First-principles data

rev-vdW-DF2//r2SCAN+rVV10 predicts that the reaction O-H* + Y(MeCp)3 → O-Y(MeCp)2* + MeCpH (Y(MeCp)3 = tris(methylcyclopentadienyl)yttrium) at a full inhibitor layer of butanethiol (bound by BuSH + OH* → C4H9S* + H2O; 3.3 per nm²) on amorphous HfO2 with 6.7 OH/nm² (1.19 nm² cell) (remark: not checked against measurements; a spectator ligand has slipped on or left its metal; a surface atom is drawn up, over an unknown barrier; one patch of a glass that a learned potential made) has a reaction energy (from the separated reactants to the adsorbed products) of 0.88 eV.
transition-state theory on r2SCAN+rVV10 gives bis(N,N'-diisopropylacetamidinato)manganese adsorbed on a full inhibitor layer of (dimethylamino)trimethylsilane (bound by SiMe3(NMe2) + H* → SiC3H9* + C2H7N; 2.8 per nm²), less one molecule per cell, on amorphous SiO2 with 4.1 OH/nm² (1.45 nm² cell) (remark: not checked against measurements; crowded by its periodic images; one patch of a glass that a learned potential made; the slab has a lower form; with estimated vibrations) a Arrhenius activation energy of molecular desorption (250 °C) of 0.78 eV, a log10 of the prefactor of molecular desorption in s⁻¹ (250 °C) of 20.0, a log10 of the rate constant of molecular desorption in s⁻¹ (150 °C) of 10.6 and a log10 of the rate constant of molecular desorption in s⁻¹ (250 °C) of 12.4.
RPBE//r2SCAN+rVV10 predicts that the reaction 4 PC8H18O3* → P2C16H34O5* + PC8H19O3* + PC8H17O3* + H2O* at a full inhibitor layer of octylphosphonic acid (bound by OctPO3H2 → PC8H18O3* + ½ H2; 5.0 per nm²) on clean TiN(100) (1.78 nm² cell) (remark: r2SCAN+rVV10 missed its lab check on layers' densities and losses; other bonds change too; the products may lie far above their lowest places) has a reaction energy (to the adsorbed products) of 1.10 eV.
optB88-vdW//r2SCAN+rVV10 predicts that the reaction [C5H14NSi]* + Ta(NtBu)(NMe2)3 → NMe2* + [C5H14NSi]Ta(NtBu)(NMe2)2* (Ta(NtBu)(NMe2)3 = (tert-butylimido)tris(dimethylamido)tantalum) at a full inhibitor layer of (dimethylamino)trimethylsilane (bound by SiMe3(NMe2) → SiC5H14N* + ½ H2; 1.9 per nm²) on bare Ru(0001) slab (1.57 nm² cell) (remark: not checked against measurements; from a constrained structure, not a true saddle) has an activation barrier (from the adsorbed state) of 3.04 eV.
transition-state theory on r2SCAN+rVV10 gives the reaction C4H7O* + H2O → C4H8O + OH* at a full inhibitor layer of butanoic acid (bound by nPrCOOH → C4H7O* + O* + ½ H2; 4.0 per nm²) on bare W(110) slab (1.48 nm² cell, gas at 10 Pa) (remark: this method missed its lab check on layers' densities and losses; the loss may only thin the layer) a log10 of the net rate per site in s⁻¹, ignoring competing reactions (150 °C) of -4.8, a log10 of the net rate per site in s⁻¹, ignoring competing reactions (250 °C) of -2.0, a log10 of the net rate per site in s⁻¹, ignoring competing reactions (350 °C) of -0.8 and a log10 of the net rate per site in s⁻¹, ignoring competing reactions (450 °C) of 0.1.
r2SCAN+rVV10 predicts that the reaction [C8H17O3P]H* + RuO4 → [C8H17O3P]RuO3(OH)* at a full inhibitor layer of octylphosphonic acid (bound by OctPO3H2 → PC8H18O3* + ½ H2; 5.4 per nm²), less one molecule per cell, on bare Cu(111) slab (1.48 nm² cell) (remark: not checked against measurements; the reference layer relaxed to a lower form) has a reaction energy (from the separated reactants to the adsorbed products) of -2.85 eV.